According to ωB97M-V//ωB97X-D3(BJ), gaseous MoO2Cl(NEt2) (name: chloro(diethylamido)dioxomolybdenum) has a N 2p share of the orbital emptied by vertical ionization of 56 %, a C 2p share of the orbital emptied by vertical ionization of 12 %, a O 2p share of the orbital emptied by vertical ionization of 11 %, a Mo 4d share of the orbital emptied by vertical ionization of 7 %, a Cl 3p share of the orbital emptied by vertical ionization of 6 % and a H 1s share of the orbital emptied by vertical ionization of 6 %. According to ωB97M-V//ωB97X-D3(BJ), gaseous SnF(NH2)3 (name: triamidofluorotin) has a N 2p share of the orbital emptied by vertical ionization of 90 % and a root-mean-square radius of the orbital emptied by vertical ionization of 1.3 Å. According to ωB97M-V//ωB97X-D3(BJ), gaseous NHCl (name: chlorohydridonitrogen) has a N 2p share of the orbital emptied by vertical ionization of 66 %, a Cl 3p share of the orbital emptied by vertical ionization of 33 % and a root-mean-square radius of the orbital emptied by vertical ionization of 1.3 Å. According to ωB97M-V//ωB97X-D3(BJ), gaseous Sb(NMe2)3 (name: tris(dimethylamido)antimony) has a N 2p share of the orbital emptied by vertical ionization of 77 %, a H 1s share of the orbital emptied by vertical ionization of 18 % and a root-mean-square radius of the orbital emptied by vertical ionization of 2.3 Å. According to ωB97M-V//ωB97X-D3(BJ), gaseous nPrNH2 (name: propylamine) has a N 2p share of the orbital emptied by vertical ionization of 72 %, a C 2p share of the orbital emptied by vertical ionization of 16 %, a N 2s share of the orbital emptied by vertical ionization of 5 %, a H 1s share of the orbital emptied by vertical ionization of 5 % and a root-mean-square radius of the orbital emptied by vertical ionization of 1.5 Å. According to ωB97M-V//ωB97X-D3(BJ), gaseous tBuNHNH2 (name: tert-butylhydrazine) has a N 2p share of the orbital emptied by vertical ionization of 73 %, a C 2p share of the orbital emptied by vertical ionization of 13 %, a H 1s share of the orbital emptied by vertical ionization of 7 %, a N 2s share of the orbital emptied by vertical ionization of 5 % and a root-mean-square radius of the orbital emptied by vertical ionization of 1.5 Å. According to ωB97M-V//ωB97X-D3(BJ), gaseous SiMe3(Me-amd) (name: (N,N'-dimethylacetamidinato)trimethylsilane) has a N 2p share of the orbital emptied by vertical ionization of 80 %, a H 1s share of the orbital emptied by vertical ionization of 10 %, a C 2p share of the orbital emptied by vertical ionization of 8 % and a root-mean-square radius of the orbital emptied by vertical ionization of 1.9 Å. At the ωB97M-V//ωB97X-D3(BJ) level, gaseous Hf(NMe2)2(OH)2 (name: bis(dimethylamido)dihydroxohafnium) shows a N 2p share of the orbital emptied by vertical ionization of 74 %, a H 1s share of the orbital emptied by vertical ionization of 18 % and a root-mean-square radius of the orbital emptied by vertical ionization of 2.3 Å.